Computed values

| crystal | symmetry | case | method | remark | result |
|---|---|---|---|---|---|
| reaction AlH3(N(CH3)3)* → AlH2(N(CH3)3)* + H* on Al/Ir-terminated IrAl(110) precovered with 9.8 F per nm² | - | supercell area of 1.02 nm² | harmonic transition-state theory on rev-vdW-DF2 | this method missed its lab check on clean surfaces' barriers; the surface itself rearranges; a bond is so stretched that an adsorbate may be little more than its pieces; the layer rearranges into a lower form than its reference; it may split as it lands; the layer has a lower arrangement that the search missed; counts from the reactant's rearranged layer; the top may be too high, as its layer is in a higher form than the reactant's; the search may have missed a lower arrangement of the layer; may include a further rebuilding of the surface; may be too fast, as any rise to the separated fragments isn't counted | log10 k_fwd (s⁻¹) at 200 °C 8.9; log10 k_fwd (s⁻¹) at 300 °C 9.6; log10 k_fwd (s⁻¹) at 400 °C 10.2 |
| MFM capacitor at 0 V (ferroelectric: Pca21 HfO2 (111), both electrodes: V (111)) | - | 6 cation planes thick, bcc V strained to fit the film, abrupt single-domain model, polarization counted from cubic fluorite, at the interface that the polarization points away from | r2SCAN+rVV10 | not checked against measurements; an electrode reconstructed | interfacial O–V contact density (O in the film, V in the electrode) 15.6 per nm²; closest O(film)···V(electrode) contact 1.94 Å; average contact length d_avg from oxygen in the film to vanadium in the electrode 2.05 Å; interfacial Hf–V contact density (Hf in the film, V in the electrode) 40.1 per nm²; closest Hf(film)···V(electrode) contact 2.77 Å; average contact length d_avg from hafnium in the film to vanadium in the electrode 3.43 Å |
| AlP (space group F-43m) doped with C to 1.5×10²¹ cm⁻³ (6.25% substitution of P) | - | neutral dopants on a regular lattice, r2SCAN cell of the dopant-free crystal, SOC off | TASK on r2SCAN geometries | not checked against measurements | ratio of doped to pristine band group velocity at the Fermi level, with supercell folding corrected for 0.98; Fermi-surface spectral weight of the unfolded band 96 %; C contribution to the band at the Fermi level 3.2 %; projection of the pristine host band onto the atom the dopant replaces, at the Fermi surface 5.3 % |
| a 5-atom Re cluster on monolayer MoTe2 | - | lowest form found, unreacted with the surface | r2SCAN+rVV10 | this method missed its lab check; an atom lies within the surface; includes the cost of raising sunken adatoms to the surface; rests on an intact structure that is metastable against reacting with the surface; the program warned about an electronic state | binding energy per atom relative to isolated adatoms (positive = bound) -0.45 eV; single-atom removal energy, referenced to an isolated adatom on the surface 0.66 eV |
| reaction Ti(N(CH3)2)4(g) + 2/3 Si3H8(g) → TiSi2(s) + 2 HN(CH3)2(g) + 2 CH3NCH2(g) + 8/3 H2(g) | - | - | CCSD(T) with measured sublimation enthalpies and rev-vdW-DF2's formation energy of the solid | - | ΔHr at 298 K 1.51 eV |
| CH3CH2I* → CH2CH2I* + H* on Mo(110) already carrying 1.7 × 10¹⁴ C6H6/cm² | - | supercell area of 1.75 nm² | harmonic transition-state theory on rev-vdW-DF2 | this method missed its lab check on clean surfaces' barriers; the saddle is mainly another motion than the bond's breaking; may be too fast, as any rise to the separated fragments isn't counted; a reactant or product has no intact minimum; further bonds break past the saddle | log10 k_fwd (s⁻¹) at 200 °C 13.0; log10 k_fwd (s⁻¹) at 300 °C 13.0; log10 k_fwd (s⁻¹) at 400 °C 12.9 |
| hydroxylated α-cristobalite SiO2(101) (single silanols, 4.9 OH/nm²) | - | band of the umbrella of CH3 bonded to C (mixed with the bend of CH bonded to two C and O; 5 modes per cell) at the reacting site after the step O-SiMe3* + [AlMe2(OiPr)]2 → O-Al2Me3(OiPr)2* + SiMe4 (earlier: SiMe3(NMe2) binds at O-H and loses NMe2 as HNMe2), 1.6 nm² surface cell | r2SCAN+rVV10 | such values missed their lab check in r2SCAN+rVV10; the product may have lower forms | harmonic wavenumber of the lowest mode in the band 1375 cm⁻¹; harmonic wavenumber of the highest mode in the band 1405 cm⁻¹ |
| α-GaN | - | iron interstitial, charge state +3, 5 unpaired electrons, free-carrier scattering neglected, defect concentration 1 × 10²⁰ cm⁻³ | r2SCAN + T-matrix and Boltzmann transport | this method missed its lab check on dopants that give free carriers; the defect's scattering is probably a little low; leaves out scattering by the defect's spin or reorientation | average phonon-defect relaxation rate 1/τ at 1 THz, force-constant change only 0.060 ns⁻¹; average phonon-defect relaxation rate 1/τ at 1.5 THz, force-constant change only 0.38 ns⁻¹; average phonon-defect relaxation rate 1/τ at 2 THz, force-constant change only 1.6 ns⁻¹; average phonon-defect relaxation rate 1/τ at 3 THz, force-constant change only 32 ns⁻¹; average phonon-defect relaxation rate 1/τ at 4 THz, force-constant change only 110 ns⁻¹; average phonon-defect relaxation rate 1/τ at 6 THz, force-constant change only 140 ns⁻¹ |
| the reactant complex of the gas-phase protolysis Ta(CH3)3Cl2 + HCl → Ta(CH3)2Cl3 + CH4 | - | singlet | ωB97M-V//ωB97X-D3(BJ) | not checked against measurements | H_rel (298 K, separated reactants as zero) -11.3 kJ/mol |
| rutile GeO2 | P42/mnm | mercury-for-germanium substitution, net magnetization 1 μB (q = +1), 2 μB (q = 0) | DD-r2SCAN | such barriers missed their lab check, and real ones can be far lower | classical thermal barrier for electron capture from the 1D configuration-coordinate model, starting charge state +1 1.81 eV; non-radiative hole-capture barrier by Marcus theory, starting from charge state 0 0.00 eV |
| bilayer of GaSe-type GaInS2 (S-Ga-In-S from the bottom) on GaSe sliding from AbbA BaaB to AbbA CbbC stacking | - | stacking listed bottom to top, anions in uppercase, layers strained to a common in-plane lattice constant | LDA | not checked against measurements | peak interlayer shear stress (out of AbbA CbbC stacking) 351 MPa |
| AlN(10-10) passivated with one NH2 group on every outermost Al and one H atom on every outermost N | - | band of the N-H stretch of weakly hydrogen-bonded NH bonded to Al and Hf (one mode per cell) at the reacting site after the step N-H* + Hf(NMe2)4 → N-Hf(NMe2)3* + HNMe2, 0.9 nm² surface cell | r2SCAN+rVV10 | noisy force constants; the product may have lower forms; rough for a hydrogen-bonded group | 0→1 transition wavenumber (Morse oscillator estimate) 3241 cm⁻¹ |